Calculated properties

crystal & symmetry & theory & incompressibility [GPa] \\
\hline
orthorhombic In$_{6}$NPSb$_{4}$ & Pmm2 & GGA-PBEsol & 52 \\